DFT results

According to PET-OMat-S (machine-learned potential), the (110) face of YScN2 [P4/mmm, #123] (4.7 Å thick) has a surface formation energy of 0.9 J/m^2.
According to LDA, the (010) face of TiNbSi2 [Cmmm, #65] (9.0 Å thick) has an E_vac − EF of 4.1 eV.
At the r²SCAN level, neutral Ru on the Ge site (Ru_Ge) in RuGe [Pm-3m, #221] (32 atoms/cell) shows a mean radial shift ⟨Δr⟩ of the defect's first neighbours (negative if inward) of 0.012 Å and a maximum host-atom displacement of 0.062 Å.
At the PBEsol0 level, the (110) surface of thortveitite (Sc2Si2O7) [C2/m] (15.2 Å film) shows an ionization potential of 8.8 eV.